First-principles data

V_O near the SiO2/4H-SiC interface, polar (0001) and (000-1) faces (depth 0.9 Å from interface 1 into amorphous SiO2, 4H-SiC Si face (0001)) was studied in TASK (remark: one site in one model; shallow levels aren't counted), where its energetically favoured defect charge q throughout the energy gap of 4H-SiC equals 0.00 e.